First-principles data

Within GGA-PBEsol, a mercury-for-cadmium substitution (site 2 of 3) in Cd3Mg2Te5 (Cm, #8) (1 in 9) is found to have a substitutional energy of 0.5 eV.
A (111) film of CeSn3 (about 8 Å thick) was studied in GGA-PBE, where its WF equals 3.9 eV.
Within GGA-PBEsol, TiS (P63/mmc) is found to have a length of lattice vector a of 3.207 angstrom, a c lattice constant of 6.406 angstrom, a volumetric mass density of 4.653 g/cm3, an average distance from each atom to its closest neighbor of 2.448 angstrom and a minimum nearest-neighbour distance of 2.448 angstrom. As measured, TiS (P63/mmc) has a = 3.299, c = 6.38 Å (NiAs type) and a density of 4.46 g/cm³ (hexagonal, theoretical density).
Within PBEsol0, Al7Te10 (R32, #155) is found to have a calculated widest band gap in the vicinity of the Fermi level of 2.935 eV and a calculated HOMO-LUMO gap of 2.935 eV.
A nanosheet of orthorhombic GeSe (3 layers) was studied in rev-vdW-DF2, where its average distance from each atom to its closest neighbor equals 2.564 angstrom, its thickness between the outermost atoms equals 13.68 angstrom and its mean interlayer d-spacing equals 5.547 angstrom.
Within PBEsol+D3(BJ), a (10-10)-oriented w-AlN surface (5.4 Å film) (remark: doubtful: it includes the strain energy of another functional's geometry) is found to have a surface energy γ of 2.6 J m⁻².
a (100)-oriented VTiGe2Si2 surface (C2, #5) (4.2 Å film) was studied in DFT-LDA, where its D(E) averaged from about 0.2 eV below to about 0.2 eV above E_F equals 0.619 states/eV per atom.
Mg2Pt3O8 (R-3m) was studied in SevenNet-l3i5 (machine-learned potential), where its cell volume per atom equals 12 Å^3/atom.
A molybdenum-for-arsenic substitution in VAsO5 (Pmn21, #31) (1 in 4) was studied in PBE+D3(BJ), where its calculated widest band gap in the vicinity of the Fermi level equals 0.681 eV and its calculated HOMO-LUMO gap equals 0.341 eV.
Within HSE06@PBE, a (010)-oriented AlBN2 surface (Cm, #8) (6.7 Å film) is found to have a conduction band minimum below the vacuum level of 2.5 eV.
Ge3SiO8 (Pmmm, #47) was studied in r²SCAN, where its length of lattice vector a equals 2.827 angstrom, its b equals 6.146 angstrom and its c lattice constant equals 6.183 angstrom.
The neutral vacancy in hexagonal close-packed Ru (36-atom cell, from the pure elements) was studied in AM05 (remark: doubtful: it includes the strain energy of another functional's geometry), where its defect formation energy equals 3.3 eV.
Within GGA-PBEsol, the (010) surface of GeSi3 (Pmc21) (6.7 Å film, hydrogen-capped) is found to have a surface energy γ relative to the bulk crystal and gas-phase H2 of 0.227 J m⁻².
a (001)-oriented TiTa2C3 surface (Immm, #71) (18.8 Å film) was studied in r²SCAN (remark: doubtful: it includes the strain energy of another functional's geometry), where its surface energy γ equals 3.8 J m⁻².
a (110)-oriented B1 MgSe surface (3.9 Å film) was studied in GGA-PBE, where its conduction band minimum below the vacuum level equals 3.6 eV.
Within PBE+D3(BJ), a nanosheet of gamma-GaSe (R3m, #160) (3 layers) (remark: doubtful) is found to have a conduction band minimum below the vacuum level of 4.1 eV. Measurements on GaSe (phase not stated) find an electron affinity of 3.35 eV.